AuSO3 in P2_1/m by PBEsol+U+D3 → CBM effective mass 0.51 m0
ordered Sn0.75Ge0.25O in P2_1 by r2SCAN → CBM effective mass 0.36 m0
BaSr2Ti3O9 in P-3m1 by r2SCAN → CBM effective mass 0.62 m0
WPbBa2O6 in I4/m by PBEsol → CBM effective mass 0.65 m0
orthorhombic SiS2, uniaxial [010] strain of -1.5% by PBE+D3(BJ) → CBM effective mass 0.91 m0
SnCdGe2O7 in C2, biaxial ε_∥ = -2.4%, (001) plane by LDA → CBM effective mass 0.25 m0
HfSi3O8 in C222 by PBEsol+U → CBM effective mass 2.01 m0
calcite-type AlBO3 by PBE → CBM effective mass 0.92 m0
MgZnSn2O6 in R3, at 4 GPa by PBEsol → CBM effective mass 0.24 m0
SnC3O8 in C2 by r2SCAN+rVV10 → CBM effective mass 0.70 m0
AlInO3 in R-3c by PBE → CBM effective mass 0.28 m0
PtZrS2Se2 in Pm by PBE+D3(BJ) → CBM effective mass 0.51 m0
LiCuIn2Se4 in I-4 by MS2 → CBM effective mass 0.12 m0
GaLaO3 in Imma, uniaxial [001] strain of +1.5% by PBE → CBM effective mass 0.40 m0
Ta3SbO10 in Pmm2 by PBEsol → CBM effective mass 0.61 m0
SnTiSr2O6 in P4/m by PW91 → CBM effective mass 0.45 m0
Pb2ZrHfO6 in Pmm2, +1% biaxial strain in the (001) plane by PBEsol → CBM effective mass 0.32 m0
ordered W0.5Mo0.5S1.5Se0.5 in Cm, +1.5% biaxial strain parallel to (100), zero out-of-plane strain by r2SCAN+D3(BJ) (remark: doubtful) → CBM effective mass 0.55 m0
PbSiPAs in R3m by LDA → CBM effective mass 0.31 m0
K2GaBO4 in F-43m by r2SCAN+SOC → CBM effective mass 0.44 m0
ordered W0.5Mo0.5O3 in Amm2, pressure: 1.5 GPa by PBEsol → CBM effective mass 0.44 m0
PbPS3 in P21/c by PBEsol → CBM effective mass 0.55 m0
B4N3P in Cm, shear strain of +3.6% between the [010] and [100] directions by r2SCAN (remark: doubtful) → CBM effective mass 0.54 m0
chalcopyrite CuBSe2 in I-42d by PBEsol → CBM effective mass 0.42 m0